We ran PBEsol+U+V on Sr3Fe2O5 (Immm) (element: Fe) and found that its average linear-response Hubbard U is 7.05 eV, its average intersite interaction V with the ligands from linear-response theory is 1.15 eV and its d character of the VBM (PBEsol+U+V) is 22 %.